Calculated properties

Crystal, Symmetry, Case, Method, Remark, Result
Ta2PdS6, C2/m, -, r²SCAN+SOC, "The undoped crystal's own electrons and holes change the coefficient by 10 μV/K or more up to 10²⁰ per cm³ at 300 K, up to 10²⁰ at 600 K and up to 10²⁰ at 900 K, and the second set's often at heavier doping and lower temperature too. Those values, of which some even have their sign reversed, hang on the overlap, and on giving electrons and holes the same relaxation time. r2SCAN can close a real gap. HSE06 gives these bands a gap of 0.32 eV", undoped Seebeck coefficient (300 K) -21 μV/K; undoped Seebeck coefficient (600 K) -9 μV/K; undoped Seebeck coefficient (900 K) -7 μV/K
Cu2MgGeSe4, I-42m, electrons in the conduction band, HSE06+SOC, -, Seebeck coefficient at 300 K (doping 1e+18 per cm³) -249 μV/K; Seebeck coefficient at 300 K (doping 1e+19 per cm³) -93 μV/K; Seebeck coefficient at 300 K (doping 1e+20 per cm³) -51 μV/K
TeOF2, P21, -, r²SCAN, signs depend on the cell's orientation, piezoelectric stress coefficient (e14) -0.16 C/m²; piezoelectric stress coefficient (e16) 0.22 C/m²; piezoelectric stress coefficient (e21) 0.20 C/m²; piezoelectric stress coefficient (e22) -0.45 C/m²; piezoelectric stress coefficient (e23) 0.16 C/m²; piezoelectric stress coefficient (e25) -0.38 C/m²
ZnFeF5·2H2O, Imma, -, r²SCAN+U, -, "rms displacement at 298 K (F, a) 0.108 Å; rms displacement at 298 K (F, b) 0.123 Å; rms displacement at 298 K (F, c) 0.134 Å"
NiSbSe, P213, -, PBEsol+SOC, -, highest phonon energy 28 meV
Li5GaO4, Pbca, at 600 K, r²SCAN, -, frequency below which heat is carried (50%) 73 cm-1; frequency below which heat is carried (90%) 128 cm-1
barium magnesium carbonate, R-3c, hole transport, HSE06+SOC, -, Seebeck coefficient at 300 K (doping 1e+18 per cm³) 624 μV/K; Seebeck coefficient at 300 K (doping 1e+19 per cm³) 426 μV/K; Seebeck coefficient at 300 K (doping 1e+20 per cm³) 234 μV/K; Seebeck coefficient at 300 K (doping 1e+21 per cm³) 81 μV/K
TiVO4, Pmn21, -, r²SCAN+U and HSE06, signs depend on the cell's orientation, piezoelectric strain coefficient (d15) -18.8 pC/N; piezoelectric strain coefficient (d24) -0.3 pC/N; piezoelectric strain coefficient (d31) -2.3 pC/N; piezoelectric strain coefficient (d32) -1.7 pC/N; piezoelectric strain coefficient (d33) 2.3 pC/N